First-principles data

| compound | method | length of the breaking Al-Br bond in the transition state [angstrom] | rigid-slab imaginary frequency at the first-order saddle point, given as a positive number [cm^-1] | transition-state net Bader charge of the adsorbate [e] | ZPE correction to Ea,fwd [eV] |
|---|---|---|---|---|---|
| formation of Al(N(CH3)2)* and Br* from Al(N(CH3)2)Br* on the Al3Sc(111) surface terminated by aluminum and scandium | rev-vdW-DF2 | 3.30 | 46 | -0.60 | -0.03 |